Calculated properties

- As1 Au1 Sr1 (space group P6_3/mmc), S at the As position, substitution level 1/8: HSE calculated gap between filled and empty levels 0.000 eV
- Ga6 P5 Sb1 (space group P3m1), Sn at the Ga position (site 2 of 6), substitution level 1/24: HSE calculated gap between filled and empty levels 0.000 eV
- ordered Hf0.5Zr0.5Zn (space group P4/mmm): r2SCAN+D3(BJ)-ATM calculated gap between filled and empty levels 0.000 eV
- Ba2LaTaO6 (space group R-3), F substituting for O, 1 in 18: HSE calculated gap between filled and empty levels 0.000 eV
- pyrite-type palladium pernitride, Cd at the Pd position, 6.25% Cd doping: HSE calculated gap between filled and empty levels 0.000 eV
- Pb8S5Se3 (space group P-1), neutral H interstitial, 32-atom cell: GGA-PBEsol calculated gap between filled and empty levels 0.000 eV, calculated widest gap near the Fermi level 0.226 eV
- Cd2 Ra1 Sb2 (space group P-3m1), In at the Cd position, substitution level 1/12: HSE calculated gap between filled and empty levels 0.000 eV
- stannite Cu2HgSnTe4: PBEsol+D3 calculated gap between filled and empty levels 0.000 eV
- Ag2 S2 Sn1 Te2 Zn1 (space group Fmm2): r2SCAN+rVV10 calculated gap between filled and empty levels 0.000 eV
- CaWO4 (calcium tungsten oxide) (space group P2/c), Ag at the Ca position, substitution level 1/4: DD-RSH-CAM calculated gap between filled and empty levels 3.188 eV, net spin moment of the cell 1 μB, largest spin moment on one atom 0.667 μB
- ordered Hg0.5Zn0.5Se0.25Te0.75 (space group Pm), neutral Hg-site vacancy (site 4 of 4), calculated in a cell of 32 atoms: HSE calculated gap between filled and empty levels 0.000 eV
- huntite CaMg3C4O12, P at the O position (site 2 of 3), substitution level 1/24: PBEsol+D3(BJ) calculated gap between filled and empty levels 1.145 eV
- H1 Li3 O4 Te1 (space group P2_1/m), neutral Li antisite on the Te site, calculated in a cell of 36 atoms: GW (G₀W₀@r2SCAN) calculated gap between filled and empty levels 3.699 eV
- Ba3 O9 Sr1 Ta2 (space group P-3m1), Ni at the Ta position, substitution level 1/4: HSE calculated gap between filled and empty levels 0.000 eV, net spin moment of the cell 1 μB, largest spin moment on one atom 0.276 μB
- gamma-nickel(II) orthosilicate, Ir at the Si position, substitution level 1/4: vdW-DF2 (remark: doubtful: the moment doesn't fit the electron count, so bands are partly filled on this k-mesh) calculated gap between filled and empty levels 0.000 eV
- ordered AlP0.25As0.25Sb0.5 (space group R3m), Ge at the Al position (next to 1 As and 3 P), substitution level 1/16: HSE calculated gap between filled and empty levels 0.000 eV